{"compound": "Ba4SbBiO", "space_group": "I4mm", "system": "(100) surface, 7.8 Å film", "method": "MACE-MPA-0 (machine-learned potential)", "E_surf [J m⁻²]": 0.46}
{"compound": "(110) Hf2CN surface", "space_group": "P4/nmm", "system": "11.4 Å thick film", "method": "AM05", "remark": "doubtful: it includes the strain energy of another functional's geometry", "E_surf [J m⁻²]": 1.85}
{"compound": "(100) V3Ga2 surface", "space_group": "P4/mbm", "system": "13.0 Å thick film", "method": "BEEF-vdW", "remark": "doubtful: it includes the strain energy of another functional's geometry", "E_surf [J m⁻²]": 2.25}
{"compound": "(100) CaMnOS surface", "space_group": "Cmc21", "system": "7.5 Å thick film", "method": "r2SCAN+rVV10", "remark": "not the ground state; doubtful: it includes the strain energy of another functional's geometry", "E_surf [J m⁻²]": 0.86}
{"compound": "(11-20) BaPt surface", "space_group": "P63/mmc", "system": "10.0 Å thick film", "method": "PET-OMat-S (machine-learned potential)", "E_surf [J m⁻²]": 0.49}
{"compound": "(100) AgAl surface", "space_group": "C2/m", "system": "8.2 Å thick film", "method": "r2SCAN+D3(BJ)+SOC", "remark": "doubtful: it includes the strain energy of another functional's geometry", "E_surf [J m⁻²]": 1.43}
{"compound": "AgIn2AsSe2", "space_group": "I-4m2", "system": "(100) surface, 8.5 Å film", "method": "WC", "remark": "doubtful: it includes the strain energy of another functional's geometry", "E_surf [J m⁻²]": 0.41}
{"compound": "(11-20) Na2CdSTe surface", "space_group": "P3m1", "system": "4.6 Å thick film", "method": "MS-PBEl", "remark": "doubtful: it includes the strain energy of another functional's geometry", "E_surf [J m⁻²]": 0.22}